Relaxed structures from a DFT study of Te on As's site at the As core of the Frank partial of vacancy type in GaAs (F-43m)

They can include metastable forms and reference structures, such as a clean host or a free molecule. Learned potentials proposed many of the starting structures, and made any amorphous part.

The defect in the dipole's cell (As307Ga308Te, charge -1), relaxed in r2SCAN:
616
Lattice="21.3215 -21.2769 -1.8854 20.0624 21.2769 1.9412 0 0 16.0337" pbc="T T T"
As 23.983 -11.882 0.048
Ga 26.304 -11.045 0.029
As 26.3 -8.584 0.033
Ga 28.544 -7.605 0.01
As 33.074 -7.421 0.038
Ga 7.865 -6.644 0.043
As 28.513 -5.197 0.023
Ga 24.011 -4.546 0.041
As 7.905 -4.182 0.034
Ga 30.556 -3.871 0.036
Ga 10.271 -3.619 -0.04
Ga 3.352 -2.972 0.027
As 24.098 -2.111 0.039
Ga 29.539 -1.692 0.037
Ga 26.361 -1.224 0.022
As 3.492 -0.488 0.038
As 37.71 -0.348 0.047
As 19.109 -18.342 0.088
Ga 21.498 -17.583 0.089
As 21.593 -15.12 0.069
Ga 23.956 -14.349 0.058
Ga 16.953 -14.103 0.075
As 17.008 -11.638 0.068
Ga 19.355 -10.951 0.062
Ga 12.434 -10.41 0.075
As 19.385 -8.501 0.06
As 12.448 -7.957 0.086
Ga 21.708 -7.758 0.051
Ga 14.815 -7.393 0.057
Ga 35.279 -6.239 0.056
As 21.71 -5.311 0.052
As 14.844 -4.962 0.058
Ga 17.187 -4.328 0.065
As 35.282 -3.718 0.051
Ga 37.641 -2.843 0.055
As 17.235 -1.908 0.087
Ga 19.55 -1.174 0.067
Ga 12.657 -0.61 0.107
Ga 14.924 2.1 0.23
As 12.575 1.716 0.929
Ga 9.488 7.621 1.812
As 7.405 6.159 1.926
As 14.092 7.682 1.928
As 9.543 10.073 1.885
Ga 11.693 11.374 1.921
Ga 27.487 -14.306 2.016
As 27.494 -11.793 2.036
Ga 29.689 -10.593 2.021
As 29.766 -8.134 2.037
Ga 25.159 -7.769 2.04
Ga 31.893 -6.757 2.045
As 25.154 -5.316 2.042
Ga 27.411 -4.381 2.028
As 31.89 -4.25 2.043
As 4.485 -3.865 2.032
Ga 34.056 -2.918 2.049
As 27.723 -1.949 2.031
Ga 22.99 -1.25 2.047
As 34.068 -0.294 2.04
Ga 4.799 0.286 2.03
Ga 38.952 0.456 2.049
Ga 31.876 0.998 2.03
As 22.985 1.177 2.044
Ga 25.293 1.952 2.032
As 4.963 2.789 2.004
As 32.159 3.478 2.02
Ga 7.375 3.561 1.981
Ga 34.544 4.033 2.022
As 25.3 4.358 2.023
As 18.536 4.525 2.049
Ga 27.646 4.923 2.02
Ga 20.824 5.303 2.028
As 34.657 6.518 2.011
As 27.726 7.355 2.005
As 20.846 7.741 1.997
Ga 30.106 7.857 2.007
Ga 23.16 8.476 1.999
Ga 16.335 8.597 1.974
As 30.129 10.311 1.998
As 23.189 10.917 1.983
As 16.312 11.04 1.951
Ga 25.529 11.596 1.989
Ga 18.616 11.87 1.968
As 25.563 14.039 1.977
As 18.639 14.326 1.955
Ga 20.978 15.1 1.966
As 21.043 17.559 1.956
As 22.679 -18.414 2.098
Ga 17.941 -17.49 2.091
As 25.136 -15.16 2.062
As 18.07 -15.012 2.078
Ga 20.434 -14.28 2.075
As 20.489 -11.816 2.066
As 13.552 -11.34 2.068
Ga 22.828 -11.05 2.054
Ga 15.905 -10.72 2.071
As 22.849 -8.59 2.053
As 15.927 -8.27 2.071
As 8.96 -7.582 2.051
Ga 18.273 -7.625 2.065
Ga 11.308 -6.974 2.06
As 18.295 -5.187 2.068
As 11.321 -4.496 2.06
Ga 20.608 -4.456 2.058
Ga 13.728 -4.124 2.067
Ga 6.869 -3.21 2.06
As 20.684 -2.019 2.06
As 13.698 -1.73 2.073
Ga 16.072 -1.077 2.081
As 7.121 -0.727 2.058
As 16.252 1.317 2.094
Ga 18.518 2.095 2.061
Ga 13.959 5.285 2.138
As 11.543 4.811 2.562
As 12.744 1.497 3.409
As 10.854 6.933 3.699
Ga 12.907 8.309 3.919
As 12.899 10.739 3.929
As 15.152 14.263 3.946
As 17.503 17.602 3.948
As 19.965 20.873 3.944
Ga 26.291 -11.046 4.04
As 26.291 -8.582 4.047
As 12.452 -7.946 4.041
Ga 28.518 -7.571 4.033
As 33.076 -7.445 4.046
As 28.498 -5.173 4.042
Ga 24.014 -4.547 4.049
Ga 30.552 -3.867 4.044
As 35.281 -3.725 4.05
Ga 3.347 -2.973 4.028
Ga 29.535 -1.689 4.021
Ga 26.362 -1.229 4.046
As 3.482 -0.49 4.004
Ga 1.153 0.39 3.996
As 30.535 0.504 4.038
Ga 35.361 0.522 4.036
As 26.394 1.151 4.046
Ga 21.858 2.016 4.05
Ga 15.042 2.126 4.028
As 8.556 2.592 4.029
As 35.62 3.052 4.03
Ga 3.752 3.637 3.986
As 28.736 4.115 4.043
As 21.914 4.45 4.039
Ga 31.125 4.477 4.037
Ga 24.22 5.19 4.044
As 31.214 6.933 4.017
Ga 33.579 7.478 4.018
As 24.273 7.618 4.003
As 17.44 7.785 3.994
Ga 26.613 8.27 3.988
Ga 19.735 8.585 4.003
As 26.644 10.701 3.987
As 19.749 11.032 3.978
Ga 29.019 11.24 3.998
Ga 15.138 11.787 3.956
Ga 22.074 11.788 3.985
As 22.115 14.241 3.974
Ga 24.466 14.948 3.982
Ga 17.469 15.134 3.957
Ga 19.871 18.397 3.955
As 19.107 -18.343 4.099
Ga 21.496 -17.586 4.101
As 21.591 -15.122 4.082
Ga 23.952 -14.35 4.068
Ga 16.951 -14.108 4.08
As 23.974 -11.882 4.061
As 17.009 -11.644 4.072
Ga 19.356 -10.953 4.07
Ga 12.441 -10.398 4.058
As 19.385 -8.502 4.068
Ga 21.709 -7.759 4.059
Ga 14.816 -7.379 4.082
Ga 7.867 -6.662 4.063
Ga 35.277 -6.25 4.059
As 21.713 -5.313 4.06
As 14.839 -4.943 4.09
Ga 17.188 -4.328 4.074
As 7.904 -4.202 4.069
Ga 37.638 -2.846 4.062
As 24.099 -2.112 4.053
As 17.242 -1.909 4.063
Ga 19.555 -1.169 4.055
Ga 12.691 -0.803 4.128
As 37.709 -0.35 4.051
Ga 8.23 0.088 4.139
As 19.559 1.262 4.09
As 15.163 4.52 4.086
Ga 17.426 5.351 4.051
Ga 10.269 -3.665 4.167
Ga 11.028 3.117 4.244
As 10.339 -1.249 4.806
Ga 28.61 1.826 4.8
Ga 9.551 7.363 5.799
As 9.6 9.91 5.84
As 7.358 6.142 5.899
As 14 7.54 5.949
Ga 11.686 11.337 5.928
Ga 27.504 -14.317 6.045
As 27.498 -11.806 6.037
Ga 29.721 -10.653 5.965
As 29.777 -8.174 6.011
Ga 31.892 -6.765 6.042
Ga 27.408 -4.369 6.049
As 31.889 -4.252 6.048
As 4.468 -3.863 6.038
As 27.741 -1.941 6.048
As 34.127 -0.328 6.047
Ga 4.662 0.325 6.023
Ga 31.934 0.875 6.039
Ga 25.219 1.912 6.041
As 4.953 2.809 5.991
As 32.155 3.413 6.029
Ga 7.379 3.589 6
Ga 34.529 4.024 6.033
As 25.342 4.34 6.029
Ga 27.672 5.058 6.025
Ga 20.809 5.291 6.044
As 34.654 6.51 6.024
As 27.713 7.454 6.012
As 20.86 7.732 6.001
Ga 30.11 7.878 6.014
Ga 16.253 8.525 5.989
Ga 23.171 8.477 6.006
As 30.137 10.328 6.006
As 23.191 10.916 5.991
As 16.286 10.989 5.966
Ga 25.535 11.576 5.997
Ga 18.594 11.845 5.978
As 25.565 14.025 5.989
As 18.627 14.307 5.965
Ga 20.969 15.091 5.973
As 21.036 17.552 5.962
As 22.689 -18.411 6.108
Ga 17.938 -17.488 6.099
As 25.144 -15.156 6.074
As 18.067 -15.01 6.088
Ga 20.43 -14.278 6.084
As 20.487 -11.814 6.075
As 13.543 -11.321 6.075
Ga 22.824 -11.048 6.066
Ga 15.904 -10.735 6.077
As 22.847 -8.587 6.064
As 15.929 -8.291 6.074
Ga 25.156 -7.764 6.052
As 8.979 -7.594 6.065
Ga 18.272 -7.63 6.074
Ga 11.361 -7.103 6.074
As 25.153 -5.312 6.055
As 18.291 -5.194 6.076
As 11.41 -4.678 6.079
Ga 20.604 -4.462 6.065
Ga 13.744 -4.023 6.096
Ga 6.836 -3.184 6.057
Ga 34.071 -2.94 6.054
As 20.656 -2.027 6.068
As 13.852 -1.58 6.13
Ga 22.967 -1.261 6.056
Ga 16.198 -1.036 6.083
As 6.916 -0.658 6.077
Ga 38.957 0.453 6.059
As 22.94 1.166 6.052
As 16.059 1.368 6.127
Ga 18.388 2.109 6.079
As 18.509 4.535 6.071
Ga 13.89 5.09 6.075
As 12.102 3.45 6.386
As 10.368 -1.201 7.335
Ga 28.611 1.828 7.274
As 10.698 6.908 7.85
Ga 12.824 8.232 7.934
As 12.878 10.69 7.937
Ga 26.302 -11.046 8.049
Ga 28.542 -7.604 8.029
As 28.511 -5.196 8.041
As 7.913 -4.185 8.046
Ga 10.276 -3.628 7.978
Ga 3.354 -2.966 8.043
Ga 26.358 -1.223 8.04
Ga 8.308 0.202 7.961
Ga 1.158 0.393 8.031
As 30.534 0.504 8.038
As 26.395 1.157 8.036
As 8.585 2.819 8.028
As 35.619 3.049 8.037
Ga 3.769 3.642 7.995
As 28.736 4.122 8.013
As 21.924 4.447 8.042
Ga 31.126 4.478 8.017
Ga 24.227 5.188 8.017
As 31.215 6.934 8.017
Ga 33.576 7.491 8.022
As 24.272 7.617 8.015
As 17.451 7.783 7.987
Ga 26.612 8.266 8.034
Ga 19.745 8.583 7.995
As 26.643 10.697 8.012
As 19.752 11.03 7.983
Ga 29.016 11.232 8.012
Ga 15.112 11.773 7.958
Ga 22.076 11.788 7.991
As 22.113 14.241 7.98
As 15.145 14.258 7.953
Ga 24.463 14.948 7.985
Ga 17.464 15.133 7.964
As 17.503 17.603 7.956
Ga 19.875 18.4 7.965
As 19.986 20.876 7.956
As 19.106 -18.342 8.104
Ga 21.495 -17.582 8.107
As 21.592 -15.119 8.087
Ga 23.954 -14.346 8.079
Ga 16.953 -14.103 8.092
As 23.98 -11.88 8.067
As 17.009 -11.639 8.086
Ga 19.355 -10.951 8.08
Ga 12.435 -10.412 8.092
As 26.299 -8.584 8.051
As 19.384 -8.501 8.079
As 12.451 -7.96 8.102
Ga 21.707 -7.758 8.069
Ga 14.818 -7.398 8.073
As 33.072 -7.435 8.051
Ga 7.869 -6.651 8.058
Ga 35.275 -6.248 8.07
As 21.709 -5.311 8.07
As 14.849 -4.968 8.073
Ga 24.01 -4.545 8.059
Ga 17.191 -4.329 8.083
Ga 30.554 -3.869 8.052
As 35.28 -3.724 8.067
Ga 37.637 -2.847 8.071
As 24.096 -2.11 8.057
As 17.238 -1.908 8.106
Ga 29.537 -1.691 8.053
Ga 19.553 -1.174 8.085
Ga 12.692 -0.616 8.092
As 3.491 -0.481 8.054
As 37.706 -0.351 8.063
Ga 35.36 0.521 8.059
As 19.562 1.257 8.056
Ga 21.86 2.014 8.058
Ga 10.681 4.41 8.111
As 15.115 4.522 8.11
Ga 17.389 5.353 8.079
Ga 14.958 2.117 8.221
As 12.6 1.727 8.832
Ga 9.477 7.578 9.826
As 14.09 7.668 9.936
As 9.541 10.04 9.897
Ga 11.686 11.355 9.931
Ga 29.696 -10.606 10.035
As 29.77 -8.144 10.049
Ga 27.41 -4.379 10.045
As 4.5 -3.85 10.047
As 27.723 -1.947 10.048
As 7.156 -0.684 10.037
Ga 4.806 0.299 10.036
Ga 31.876 0.997 10.046
As 4.959 2.803 10.015
As 32.158 3.478 10.038
Ga 7.359 3.598 10.008
Ga 34.544 4.032 10.039
As 25.3 4.358 10.042
Ga 27.646 4.922 10.038
Ga 20.828 5.303 10.043
As 7.37 6.176 9.952
As 34.657 6.517 10.028
As 27.727 7.354 10.022
As 20.849 7.741 10.012
Ga 30.107 7.853 10.024
Ga 23.163 8.477 10.015
Ga 16.337 8.592 9.981
As 30.131 10.305 10.015
As 23.191 10.919 9.999
As 16.31 11.034 9.966
Ga 25.531 11.597 10.005
Ga 18.615 11.868 9.982
As 25.565 14.042 9.993
As 18.639 14.324 9.971
Ga 20.98 15.101 9.982
As 21.045 17.559 9.973
As 22.679 -18.413 10.112
Ga 17.941 -17.49 10.108
As 25.135 -15.159 10.085
As 18.07 -15.012 10.096
Ga 20.434 -14.28 10.094
Ga 27.484 -14.303 10.062
As 20.488 -11.816 10.084
As 27.493 -11.793 10.058
As 13.553 -11.341 10.086
Ga 22.827 -11.051 10.074
Ga 15.905 -10.72 10.09
As 22.848 -8.59 10.071
As 15.927 -8.27 10.091
Ga 25.159 -7.769 10.057
As 8.963 -7.588 10.065
Ga 18.273 -7.624 10.083
Ga 11.311 -6.977 10.075
Ga 31.893 -6.76 10.057
As 25.153 -5.316 10.06
As 18.294 -5.186 10.088
As 11.324 -4.498 10.077
Ga 20.608 -4.456 10.077
As 31.891 -4.253 10.055
Ga 13.731 -4.126 10.078
Ga 6.888 -3.19 10.053
Ga 34.055 -2.919 10.064
As 20.682 -2.018 10.08
As 13.698 -1.732 10.082
Ga 22.989 -1.25 10.066
Ga 16.071 -1.075 10.098
As 34.067 -0.295 10.056
Ga 38.949 0.456 10.063
As 22.984 1.177 10.064
As 16.243 1.321 10.112
Ga 25.292 1.952 10.051
Ga 18.514 2.094 10.081
As 18.54 4.524 10.058
Ga 13.991 5.273 10.126
As 11.564 4.774 10.492
As 12.749 1.458 11.352
As 10.851 6.881 11.704
Ga 12.892 8.294 11.915
As 12.894 10.729 11.94
Ga 28.52 -7.574 12.044
Ga 3.35 -2.971 12.043
Ga 29.537 -1.69 12.033
As 3.484 -0.488 12.009
Ga 1.154 0.392 12.005
Ga 15.022 2.12 12.049
As 8.504 2.575 12.039
Ga 10.96 3.01 12.038
As 35.62 3.051 12.048
Ga 3.753 3.639 12.01
As 31.215 6.932 12.035
Ga 33.579 7.478 12.035
As 24.272 7.618 12.02
As 17.44 7.789 12.007
Ga 26.613 8.269 12.005
Ga 19.738 8.588 12.015
As 26.645 10.7 12.003
As 19.752 11.036 11.993
Ga 29.021 11.235 12.013
Ga 15.135 11.782 11.969
Ga 22.078 11.793 12
As 22.121 14.248 11.989
As 15.15 14.26 11.96
Ga 24.475 14.957 11.999
Ga 17.469 15.133 11.973
As 17.502 17.602 11.963
Ga 19.871 18.397 11.971
As 19.961 20.873 11.959
As 19.11 -18.343 12.116
Ga 21.499 -17.587 12.119
As 21.593 -15.123 12.1
Ga 23.956 -14.352 12.093
Ga 16.951 -14.108 12.098
As 23.976 -11.884 12.079
As 17.008 -11.643 12.091
Ga 19.355 -10.953 12.088
Ga 26.293 -11.046 12.061
Ga 12.441 -10.398 12.074
As 26.292 -8.582 12.063
As 19.385 -8.502 12.086
As 12.451 -7.946 12.058
Ga 21.709 -7.759 12.077
Ga 14.814 -7.374 12.1
As 33.079 -7.439 12.058
Ga 7.867 -6.664 12.07
Ga 35.28 -6.244 12.072
As 21.713 -5.313 12.078
As 28.5 -5.175 12.055
As 14.835 -4.937 12.111
Ga 24.014 -4.547 12.067
Ga 17.184 -4.325 12.093
As 7.903 -4.204 12.068
Ga 30.554 -3.868 12.057
As 35.282 -3.722 12.064
Ga 37.64 -2.843 12.078
As 24.099 -2.113 12.071
As 17.235 -1.905 12.085
Ga 19.549 -1.168 12.075
Ga 26.363 -1.23 12.063
Ga 12.681 -0.818 12.143
As 37.709 -0.348 12.068
As 30.536 0.503 12.055
Ga 35.361 0.522 12.052
As 26.395 1.151 12.064
As 19.551 1.264 12.112
Ga 21.853 2.016 12.069
As 28.737 4.115 12.061
As 15.173 4.517 12.088
As 21.911 4.45 12.057
Ga 31.125 4.477 12.055
Ga 24.219 5.189 12.062
Ga 17.44 5.355 12.058
Ga 10.268 -3.668 12.183
Ga 8.226 0.062 12.158
As 10.334 -1.256 12.83
Ga 28.611 1.825 12.817
Ga 9.568 7.354 13.84
As 7.374 6.129 13.929
As 9.613 9.905 13.852
Ga 11.691 11.345 13.94
Ga 29.727 -10.653 13.977
As 29.779 -8.172 14.023
Ga 4.659 0.31 14.033
As 4.956 2.797 14.005
As 32.156 3.413 14.047
As 25.341 4.34 14.047
Ga 27.671 5.058 14.042
As 34.654 6.51 14.042
As 27.713 7.454 14.029
As 14.008 7.624 13.972
As 20.855 7.732 14.018
Ga 30.109 7.878 14.032
Ga 23.168 8.476 14.022
Ga 16.276 8.556 14.005
As 30.136 10.329 14.024
As 23.189 10.915 14.007
As 16.295 11.012 13.984
Ga 25.534 11.575 14.013
Ga 18.603 11.856 13.994
As 25.565 14.024 14.006
As 18.632 14.316 13.981
Ga 20.973 15.096 13.989
As 21.04 17.556 13.977
As 22.694 -18.411 14.126
Ga 17.939 -17.489 14.116
As 25.157 -15.161 14.093
As 18.067 -15.01 14.105
Ga 20.43 -14.28 14.101
Ga 27.522 -14.323 14.07
As 20.487 -11.815 14.092
As 27.505 -11.809 14.054
As 13.542 -11.32 14.092
Ga 22.825 -11.048 14.083
Ga 15.903 -10.732 14.094
As 22.848 -8.588 14.081
As 15.927 -8.288 14.092
Ga 25.158 -7.764 14.068
As 8.974 -7.589 14.08
Ga 18.271 -7.629 14.09
Ga 11.358 -7.103 14.09
Ga 31.895 -6.765 14.057
As 25.155 -5.312 14.071
As 18.289 -5.193 14.093
As 11.405 -4.68 14.098
Ga 20.603 -4.462 14.082
Ga 27.411 -4.372 14.064
As 31.889 -4.251 14.063
Ga 13.735 -4.013 14.117
As 4.454 -3.879 14.054
Ga 6.82 -3.215 14.057
Ga 34.072 -2.94 14.071
As 20.655 -2.027 14.084
As 27.743 -1.944 14.063
Ga 22.966 -1.261 14.072
Ga 16.183 -1.034 14.104
As 6.886 -0.714 14.063
As 34.128 -0.328 14.065
Ga 38.961 0.454 14.074
Ga 31.935 0.875 14.056
As 22.94 1.166 14.068
Ga 25.219 1.912 14.057
Ga 18.372 2.11 14.099
Ga 7.381 3.576 14.063
Ga 34.529 4.023 14.05
As 18.5 4.537 14.091
Ga 14.04 5.209 14.101
Ga 20.803 5.291 14.062
As 13.833 -1.567 14.164
As 16.035 1.372 14.156
Te 11.988 3.562 14.364
Ga 28.612 1.828 15.29
As 10.336 -1.196 15.364
As 10.763 7.005 15.889
Ga 8.209 0.159 15.988
Ga 1.163 0.392 16.049
As 8.586 2.722 16.044
Ga 3.779 3.633 16.015
As 28.736 4.122 16.03
Ga 31.125 4.479 16.034
Ga 24.224 5.188 16.033
As 31.214 6.935 16.034
Ga 33.575 7.493 16.039
As 24.27 7.617 16.031
As 17.445 7.785 16.009
Ga 12.845 8.326 15.974
Ga 19.741 8.581 16.014
As 26.64 10.697 16.029
As 12.903 10.759 15.956
As 19.749 11.028 16
Ga 29.013 11.237 16.028
Ga 15.132 11.814 15.979
Ga 22.072 11.783 16.008
As 22.106 14.234 15.996
As 15.157 14.288 15.97
Ga 24.454 14.937 16.003
Ga 17.475 15.15 15.982
As 17.511 17.615 15.972
Ga 19.881 18.407 15.981
As 19.992 20.881 15.971
As 30.534 0.504 16.055
Ga 35.362 0.52 16.077
As 26.396 1.156 16.051
As 19.56 1.258 16.068
Ga 21.858 2.014 16.072
As 35.62 3.049 16.054
As 21.92 4.448 16.059
Ga 17.385 5.354 16.105
Ga 26.61 8.266 16.05
As 15.107 4.514 16.162
Ga 10.362 4.59 16.313
